Simulation summary

r²SCAN run on Gd1 S6 Sc3 (P2_1/m) (remark: the magnetic order is undecided) finished: maximum magnetic moment on an individual atom = 6.98 μB, net magnetization = 0.40 T, lowest energy among non-FM spin configurations, referenced to FM = 0.0 meV per magnetic atom
r²SCAN run on Ga5 In7 O18 (P-62m) finished: bulk modulus B_0 = 192 GPa